Calculated properties

Q: What does r²SCAN give for Zr<sub>33</sub>Pt<sub>8</sub>N<sub>30</sub> in P-1, no. 2?
A: The volume is 12.9 A^3/atom.

Task: estimate the rev-vdW-DF2 result for MoRe16OsAs42 in Cm.
Answer: volume 17.2 A^3/atom

Q: What does r2SCAN+rVV10 give for CsTbTeI2 in Pnma?
A: The volume is 41.5 A^3/atom.

Task: estimate the r²SCAN result for IrKO<sub>2</sub> in R-3m, no. 166.
Answer: volume 12.9 A^3/atom

Q: What does r²SCAN give for CuReO4 in P3121?
A: The volume is 16.9 A^3/atom.

Task: estimate the r²SCAN result for Zr<sub>23</sub>ScN<sub>32</sub> in Pm, no. 6.
Answer: volume 12.4 A^3/atom

Q: What does r²SCAN give for Pt<sub>2</sub>SrBaO<sub>6</sub> in P2<sub>1</sub>/m, no. 11?
A: The volume is 14.7 A^3/atom.

Q: What does r²SCAN give for Ga<sub>5</sub>Bi<sub>3</sub>O<sub>12</sub> in P1, no. 1?
A: The volume is 13.1 A^3/atom.

Task: estimate the r²SCAN result for half-Heusler MgLiSb in F-43m, no. 216.
Answer: volume 24.3 A^3/atom

Task: estimate the r²SCAN result for AlFeN in P4/nmm, no. 129.
Answer: volume 10.0 A^3/atom

Task: estimate the r²SCAN result for Zn<sub>3</sub>Na<sub>4</sub>Se<sub>5</sub> in Pnma, no. 62.
Answer: volume 22.6 A^3/atom

Q: What does r²SCAN give for CoNi<sub>3</sub>Te<sub>8</sub> in Pmma, no. 51?
A: The volume is 25.0 A^3/atom.